First-principles data

Calculations on an Al4CuNi5(110) slab (P4/mmm, tetragonal) (8.1 Å slab) with optPBE-vdW (remark: doubtful) yield a DOS near E_F (about ±0.2 eV) of 0.528 states/eV per atom.